We ran r2SCAN+rVV10 on Co substituting for Rh in Rh2In9 (P21/c) (1 in 8) and found that its substitution energy is 1.70 eV. When Si substituting for Ga in Ti4Ru5Ga (P4/mmm) (1 in 4) is calculated with r²SCAN, the substitution energy is -0.55 eV. We ran r²SCAN on substitutional Nb on the Ti site ($\mathrm{Nb_{Ti}}$) (13-fold site) in C1 In2 Ti4 (I4$_1$/amd) (1-in-16 replacement) and found that its substitution energy is 0.34 eV. We ran HSE on substitutional Pt on the Au site ($\mathrm{Pt_{Au}}$) in Al1 Au1 Y1 (Pnma) (1-in-8 replacement) and found that its substitution energy is -1.19 eV. We ran r²SCAN on substitutional As on the Sb site ($\mathrm{As_{Sb}}$) in ordered In$_{0.5}$Al$_{0.5}$P$_{0.75}$Sb$_{0.25}$ (R3m) (1-in-4 replacement) and found that its substitution energy is -0.93 eV. When substitutional Te on the Br site ($\mathrm{Te_{Br}}$) in Br1 F2 Na1 (P6$_3$/mmc) (1-in-8 replacement) is calculated with MACE-MPA-0 (machine-learned potential) (remark: doubtful: the cell's symmetry or starting geometry may have kept it from a lower structure), the substitution energy is 0.05 eV. We ran GGA-PBEsol on substitutional Br on the Cl site ($\mathrm{Br_{Cl}}$) (next to 1 Mn) in rubidium tetrachloromanganate(II) (I4/mmm) (1-in-16 replacement) and found that its substitution energy is 0.30 eV. When Cu substituting for In (11-fold site) in Pd2In3 (P-3m1) (1 in 18) is calculated with r²SCAN (remark: doubtful), the substitution energy is 0.97 eV. When Si substituting for C in Hf3Zr2CN4 (I4mm) (1 in 5) is calculated with SOGGA11 (remark: doubtful: it includes the strain energy of another functional's geometry), the substitution energy is 4.54 eV. When substitutional Al on the In site ($\mathrm{Al_{In}}$) in indium bismuthide (P4/nmm) (1-in-16 replacement) is calculated with PET-OMat-S (machine-learned potential), the substitution energy is 0.44 eV. When substitutional In on the Al site ($\mathrm{In_{Al}}$) (site 3 of 4) in ordered Ga$_{0.2}$Al$_{0.8}$P$_{0.4}$As$_{0.6}$ (Cm) (1-in-12 replacement) is calculated with r2SCAN+D3(BJ)-ATM, the substitution energy is 0.64 eV. When substitutional Al on the In site ($\mathrm{Al_{In}}$) in antiperovskite Ni$_3$InN (1-in-8 replacement) is calculated with SCAN+rVV10 (remark: doubtful: it includes the strain energy of another functional's geometry), the substitution energy is -0.81 eV. We ran r²SCAN on substitutional La on the Sr site ($\mathrm{La_{Sr}}$) in Ba1 Ca4 Sr4 (I4/mmm) (1-in-12 replacement) and found that its substitution energy is 0.52 eV. When substitutional Ru on the Si site ($\mathrm{Ru_{Si}}$) in B20 nickel monosilicide (1-in-16 replacement) is calculated with rev-vdW-DF2 (remark: doubtful: it includes the strain energy of another functional's geometry), the substitution energy is -1.20 eV. We ran optB88-vdW on substitutional In on the Ge site ($\mathrm{In_{Ge}}$) (site 10 of 12) in ordered Sn$_{0.25}$Ge$_{0.75}$ (Cm) (1-in-36 replacement) (remark: doubtful: it includes the strain energy of another functional's geometry) and found that its substitution energy is 0.28 eV. We ran HSE on substitutional Au on the In site ($\mathrm{Au_{In}}$) in epsilon-indium sulphide (1-in-12 replacement) (remark: doubtful: it includes the strain energy of another functional's geometry) and found that its substitution energy is 2.85 eV. When substitutional Si on the Ni site ($\mathrm{Si_{Ni}}$) in ilmenite-type nickel titanium oxide (1-in-8 replacement) is calculated with HSE (remark: not the ground state; doubtful: it includes the strain energy of another functional's geometry), the substitution energy is 0.47 eV. When substitutional Mn on the Mo site ($\mathrm{Mn_{Mo}}$) in Mo$_2$GaC MAX phase (1-in-16 replacement) is calculated with GGA-PBEsol, the substitution energy is 0.18 eV. We ran GGA-PBEsol on substitutional Se on the S site ($\mathrm{Se_{S}}$) (site 1 of 3) in Al1 Cr1 La3 S7 (P6$_3$) (1-in-14 replacement) and found that its substitution energy is 0.59 eV. When substitutional Sn on the Al site ($\mathrm{Sn_{Al}}$) in Al2 C1 Ta3 (P4$_1$32) (1-in-8 replacement) is calculated with rSCAN (remark: doubtful: it includes the strain energy of another functional's geometry), the substitution energy is 1.35 eV. When substitutional Ca on the Sr site ($\mathrm{Ca_{Sr}}$) (site 2 of 2) in α-strontium metasilicate (1-in-6 replacement) is calculated with r2SCAN+D3(BJ)-ATM (remark: doubtful: it includes the strain energy of another functional's geometry), the substitution energy is 0.17 eV. We ran GGA-PBEsol on substitutional N on the O site ($\mathrm{N_{O}}$) in Ba2 O6 Ru1 Zr1 (I4/mmm) (1-in-18 replacement) (remark: doubtful) and found that its substitution energy is 3.56 eV. We ran r²SCAN on substitutional Cr on the vanadium site ($\mathrm{Cr_{V}}$) (next to 12 V and 2 Zn) in V8 Zn1 (I4/mmm) (1-in-24 replacement) and found that its substitution energy is 0.42 eV. When substitutional Cu on the Pt site ($\mathrm{Cu_{Pt}}$) (site 1 of 4) in Ge1 Pt9 Ti2 (P4/mmm) (1-in-18 replacement) is calculated with r²SCAN, the substitution energy is 0.25 eV.